DFT results

## dissociation of adsorbed Ti(NH)F<sub>3</sub> into adsorbed Ti(NH)F<sub>2</sub> and F on the N/Ti-terminated TiN(100) surface
optB88-vdW//rev-vdW-DF2 results
remark: this method puts whole depositions too far uphill
reaction energy (each species adsorbed separately): 0.84 eV